DFT results

PBEsol gives Ni2Pd3 [P4/nmm] a mean atomic volume of 13 Å3/atom.